Calculated properties

tetragonal YFeSi(100) surface (#129), 10.0 Å film by PET-OMat-S (machine-learned potential) => surface energy per unit area 1.60 J/m2
tetragonal Ba3InS4Cl (#140), Li_i (q = 0), 36-atom cell by sX-LDA => computed largest energy gap near the Fermi level 2.237 eV, computed energy gap between occupied and unoccupied states 0.652 eV, total magnetic moment per cell 1 Bohr magnetons, largest local spin magnetic moment μ_spin 0.240 Bohr magnetons
Sr2YCu3O6, thin film exposing the (101) face, about 11 Å thick (on the ordered crystal's own axes) by PBEsol => electronic DOS in a window of about ±0.2 eV centered on the Fermi energy 0.298 states/eV per atom
chalcopyrite silver gallium telluride, Re_Ga, 1 in 8 by r²SCAN => energy of substitution 3.34 eV
Sr2Zn4AlGe3 (P-4m2), neutral B interstitial, 30-atom cell, from the pure elements by BEEF-vdW (remark: doubtful: it includes the strain energy of another functional's geometry) => E_form 2.25 eV
monoclinic Ru2Ir3Co2(100) surface (#12), 4.3 Å film by r²SCAN => electronic DOS in a window of about ±0.2 eV centered on the Fermi energy 1.144 states/eV per atom, spin polarization around the Fermi energy -5.74 %, largest local spin magnetic moment μ_spin 2.138 Bohr magnetons
L12 AuCu3 (#221), Mg_Cu, 8.33% Mg by r²SCAN => lattice parameter a 3.765 Å, mean dopant-site bond length (CN = 12) 2.695 Å, relative change in volume per atom 2.566 %
Cu2Sn3, thin film exposing the (0001) face, about 13 Å thick by MVS => electronic DOS in a window of about ±0.2 eV centered on the Fermi energy 0.470 states/eV per atom